First-principles data

When a defect pair of niobium on the zirconium site and germanium on the zirconium site in m-ZrO$_2$ (charge -2, spin 1/2, about C1 symmetry, nucleus: O with 3 Zr at 2.12 to 2.31 Å, 1 Nb at 2.18 Å and 1 O at 2.42 Å, 2.18 Å from the atom with the most spin) is calculated with HSE06, the ¹⁷O principal hyperfine coupling constant (smallest in magnitude) is 3.01 MHz, the principal component of A(¹⁷O) with the second-largest magnitude is 4.89 MHz, the ¹⁷O principal hyperfine coupling constant (largest in magnitude) is -7.05 MHz and the core spin-polarisation contribution to A$_{iso}$(¹⁷O) is 1.44 MHz.
When the reaction Ir(EtCp)(chd)* → Ir(EtCp)* + chd* on Ir(111) precovered with 5.6 CO per nm² (1.61 nm² cell, chd: 1,3-cyclohexadiene) is calculated with rev-vdW-DF2 (remark: this method missed its lab check on clean surfaces' barriers; the barrier may be too high, as the path starts above the reactants' lowest state; DFT didn't follow the whole path), the E$_{TS}$ − E$_{IS}$, with the adsorbed reactant as initial state is 1.34 eV.
We ran r2SCAN on r2SCAN+rVV10 geometries on a Si atom (in C4H13N2Si; bonded to H and 2 N, and to O of the surface) of the adsorbed product of the step O-H* + SiH(NMe2)3 → O-SiH(NMe2)2* + HNMe2 on hydroxylated anatase TiO$_2$(001) slab with 4.7 terminally bound OH per nm² of surface (at a coverage of 0.78/nm²) (remark: the real surface's full reconstruction is left out; the product may have lower forms) and found that its initial-state Bader charge of Si (no core hole) is 3.01 e, its Bader charge on core-ionised Si, counting the hole's positive charge is 2.81 e and its Bader electrons gained by the adsorbate upon core-hole creation (overestimates the charge transfer) is 0.26.
When a Zn atom (bonded to 4 O; 2.96 Å from the defect) at interstitial H (charge -1; as a hydroxyl; nearest metals Zn at 2.6 Å, Zn at 2.6 Å, In at 2.7 Å, In at 2.7 Å and Zn at 3.0 Å) in non-crystalline In-Zn oxide of metal composition In:Zn = 1:1 is calculated with r²SCAN (remark: such values missed their lab check; a learned potential made the glass; it may ionize in a larger cell; metals trap two of the electrons, and in HSE06 such forms are almost never as stable as charge +1; includes a lasting rearrangement of the glass), the ⁶⁷Zn quadrupole coupling constant (C_Q) is 8.5 MHz and the EFG asymmetry parameter η is 0.81.
We ran r²SCAN on an O atom (bonded to 2 Ga and 1 Zn; 2.47 Å from the defect) at interstitial H (charge -1; as a hydroxyl; nearest metals Zn at 2.2 Å, Ga at 2.5 Å, Zn at 2.5 Å, Zn at 2.7 Å and Ga at 3.0 Å) in non-crystalline Ga-Zn oxide of metal composition Ga:Zn = 1:1 (remark: not checked against measurements; a learned potential made the glass; metals trap two of the electrons; without the cell's charged background, about 0.2 eV higher per unit of positive charge; with the core hole its sign may differ) and found that its O 1s XPS binding energy shift (initial-state approximation) referenced to the mean of all O sites in the defect-free film is -0.06 eV and its initial-state ΔBE(O 1s) vs. the same atom without the defect is -0.12 eV.
We ran transition-state theory with Eckart tunneling on ωB97M-V//ωB97X-D3(BJ) on the gas-phase ligand exchange via proton transfer ReF$_6$ + HN(CH$_3$)$_2$ → Re(N(CH$_3$)$_2$)F$_5$ + HF (remark: this method missed its lab check on rates; strong spin-orbit coupling is left out) and found that its log10 rate constant (cm3 molecule-1 s-1, 100 °C, high-P limit) is -19.9, its log10 rate constant (cm3 molecule-1 s-1, 200 °C, high-P limit) is -18.9, its log10 rate constant (cm3 molecule-1 s-1, 300 °C, high-P limit) is -18.2 and its log10 rate constant (cm3 molecule-1 s-1, 400 °C, high-P limit) is -17.7.
When Ca on Al's site next to a vacancy of N in wurtzite AlN [P63mc] (charge -1, spin 1/2, about C1 symmetry, nucleus: Ca with 4 N at 2.20 to 2.95 Å, part of the defect, 2.94 Å from the atom with the most spin) is calculated with r2SCAN on HSE06 geometries (remark: the isotropic part lacks core polarization), the isotropic ⁴³Ca hyperfine coupling a is -3.51 MHz and the anisotropic ⁴³Ca hyperfine constant b (A∥ = a + 2b) is -3.11 MHz.
We ran r2SCAN ΔSCF on a Hf atom (bonded to 7 O at 2.08 to 2.22 Å; 1.9 Å from the defect's centre; 5.1 Å into the monoclinic HfO2(010) from the electrode's outer plane) at an O vacancy (4.1 Å into the monoclinic HfO2(010) from the electrode's outer plane) in a stack of monoclinic HfO2(010) between Pt(111) electrodes (remark: atoms' shifts narrowly missed their lab check; one small model of the interface; atoms move off their sites; the defect has rebonded away from its first site; the shift's zero is unsure by a few tenths of an eV; the frozen core made Hf's shifts 21% too large in test molecules) and found that its Hf 4f binding energy shift referenced to the average in defect-free monoclinic HfO$_2$(010) at 3–5.5 Å from the metal is 0.36 eV.
We ran HISS on S on O's site next to interstitial H in beta-Ga2O3 [C2/m] (on the O site with 3 Ga neighbours at a mean 1.91 Å, net spin 0 μB at charge +3 and 1 μB at charge +2) (remark: a lower electronic state was found; one charge is never the lowest (negative U); the pair isn't bound at some charges; one vibration describes it poorly; the host also self-traps holes; from an extrapolated curve; such barriers missed their lab check, and real ones can be far lower) and found that its hole capture barrier from Marcus theory (initial charge state +2) is 0.04 eV.
When Al,Sc-codoped polar orthorhombic (Pca2_1) HfO$_2$ with Al on 3.12% and Sc on 3.12% of the cation sites and compensating vacancies on 1.56% of the O sites (fully relaxed Hf$_{30}$AlScO$_{63}$ supercell, one special quasi-random structure) is calculated with LDA (remark: not checked against measurements), the one third of the trace of the optical dielectric tensor is 5.09.
We ran ωB97M-V/SMD//B3LYP-D4 with no outer waters on [WCl$_2$(OH)$_3$(H$_2$O)]⁻(aq) (six-coordinate octahedral, total spin 1) and found that its HOMO level is -7.249 eV, its E$_{LUMO}$ (possibly a diffuse state) is 0.642 eV, its implicit solvation energy is -288.7 kJ/mol and its dipole moment about the center of mass is 9.00 D.
We ran LAK on r2SCAN geometries on a Zn atom (bonded to 4 O; 2.32 Å from the defect) at an O vacancy (charge +2; the missing O was bonded to 1 In and 2 Zn; nearest metals In at 2.1 Å, Zn at 2.3 Å, Zn at 2.4 Å, Zn at 3.1 Å and Zn at 3.1 Å) in non-crystalline In-Zn oxide of metal composition In:Zn = 1:5 (remark: such values missed their lab check; a learned potential made the glass; the sign means little, as η is near 1) and found that its ⁶⁷Zn quadrupole coupling constant (C_Q) is 31.8 MHz.
We ran harmonic transition-state theory on optB88-vdW//rev-vdW-DF2 on SiFCH₃* dissociation into SiCH₃* and F* on the Si-terminated C49-TiSi₂(021) surface (a < c < b) (remark: the same calculation in rev-vdW-DF2 missed its lab check on barriers) and found that its log10 of the forward rate coefficient in s⁻¹ at 200 °C is 6.2, its log10 of the forward rate coefficient in s⁻¹ at 300 °C is 7.3, its log10 of the forward rate coefficient in s⁻¹ at 400 °C is 8.1 and its 300 °C reverse rate constant per site at unit coverages, log10(k/s⁻¹) is 6.1.
When the reaction Si2H6* → 2 SiH3* on Si-terminated IrSi(011) (axes b < a < c) precovered with 2.5 CH2CHCH2 per nm² (periodic surface cell of 1.57 square nanometres) is calculated with optB88-vdW//rev-vdW-DF2 (remark: the same calculation in rev-vdW-DF2 missed its lab check on clean surfaces' barriers; the path may rise further; any barrier to entering the layer is left out; only an estimate, as no saddle converged), the transition-state energy relative to the gas-phase reactant is -0.08 eV.
When gaseous Co(CF3)(CO)3 (name: tricarbonyl(trifluoromethyl)cobalt) is calculated with B2GP-PLYP-D3(BJ)//ωB97X-D3(BJ) (remark: not checked against measurements; a ground state's spin is unsure), the adiabatic ionisation energy is 8.88 eV.
When the etch step (*Ge)(*GeH)GeI2 + HI(g) → (*Ge)GeI3 + *GeH2 (HI breaking the Ge-Ge chain bond; once the site has reacted with 1 HI) on Ge(110) with a single hydrogen atom chemisorbed on each first-layer germanium atom (lateral cell size: 1.36 nm²) is calculated with rev-vdW-DF2//r2SCAN+rVV10 (remark: not checked against measurements), the binding energy of the reactant to the surface (negative if bound) is -0.28 eV.